Computed values

According to r2SCAN, YMg2Ag2 in I4/mmm has a colour parameter L* of 84, a CIELAB a* of -1, a b* value of 3 and a CIELAB chroma of 3. At the r2SCAN level, YPt3O6 in Cmmm shows a colour parameter L* of 62, a CIELAB a* of 6, a b* value of 0.00 and a CIELAB chroma of 6. At the r2SCAN level, Pd2Ag5Al in Pbam shows a colour parameter L* of 86, a CIELAB a* of 3, a b* value of 15 and a CIELAB chroma of 15. According to r2SCAN, ScNi6Ge4 in P-6m2 has a colour parameter L* of 76, a CIELAB a* of 4, a b* value of 6 and a CIELAB chroma of 7. At the r2SCAN level, LaYSn in I4/mmm shows a colour parameter L* of 73, a CIELAB a* of 4, a b* value of 5 and a CIELAB chroma of 7. According to r2SCAN, Zr2Pd3Au4 in #12 has a colour parameter L* of 76, a CIELAB a* of 1, a b* value of -1 and a CIELAB chroma of 1. At the r2SCAN level, ScMg15 in P-6m2 shows a colour parameter L* of 93, a CIELAB a* of 0.00, a b* value of -1 and a CIELAB chroma of 1. According to r2SCAN, Sc2Rh3Si in #166 has a colour parameter L* of 82, a CIELAB a* of -2, a b* value of 3 and a CIELAB chroma of 4. At the r2SCAN level, PrAuSn in P63/mmc shows a colour parameter L* of 74, a CIELAB a* of 1, a b* value of 10 and a CIELAB chroma of 10. According to r2SCAN, YGaGe in P3m1 has a colour parameter L* of 74, a CIELAB a* of 2, a b* value of -2 and a CIELAB chroma of 2. According to r2SCAN+rVV10, Na2SnBr5 in #63 has a colour parameter L* of 39, a CIELAB a* of 1, a b* value of 0.00 and a CIELAB chroma of 1. At the r2SCAN+rVV10 level, tantalum(IV) telluride in #12 shows a colour parameter L* of 68, a CIELAB a* of -2, a b* value of -1 and a CIELAB chroma of 2. At the r2SCAN level, PtAu2 in #166 shows a colour parameter L* of 83, a CIELAB a* of 0.00, a b* value of 6 and a CIELAB chroma of 6. According to r2SCAN, Hf2Rh5Pt in Pbam has a colour parameter L* of 72, a CIELAB a* of 16, a b* value of -11 and a CIELAB chroma of 19. At the r2SCAN level, LaAuZn in #187 shows a colour parameter L* of 83, a CIELAB a* of 2, a b* value of 13 and a CIELAB chroma of 13. According to r2SCAN, NbGa in Cmcm has a colour parameter L* of 76, a CIELAB a* of 2, a b* value of 3 and a CIELAB chroma of 4. According to r2SCAN, BaMo2H8 in #8 has a colour parameter L* of 62, a CIELAB a* of 2, a b* value of -2 and a CIELAB chroma of 3. At the r2SCAN level, Nb5Rh6Cu in #71 shows a colour parameter L* of 82, a CIELAB a* of 1, a b* value of 0.00 and a CIELAB chroma of 1. According to r2SCAN, ScB2C2 in #55 has a colour parameter L* of 59, a CIELAB a* of 8, a b* value of 3 and a CIELAB chroma of 8. According to r2SCAN, V2ReRu in #123 has a colour parameter L* of 81, a CIELAB a* of 1, a b* value of 0.00 and a CIELAB chroma of 1. According to r2SCAN, Pd8Ga2Sn in Immm has a colour parameter L* of 84, a CIELAB a* of -2, a b* value of 3 and a CIELAB chroma of 3. According to r2SCAN+rVV10, TaNi2Te3 in #11 has a colour parameter L* of 71, a CIELAB a* of 2, a b* value of -2 and a CIELAB chroma of 3. At the r2SCAN level, Th3Pt in Cmcm shows a colour parameter L* of 88, a CIELAB a* of -1, a b* value of 2 and a CIELAB chroma of 2. At the r2SCAN+rVV10 level, BaAu4Bi4 in #137 shows a colour parameter L* of 82, a CIELAB a* of 0.00, a b* value of -1 and a CIELAB chroma of 1.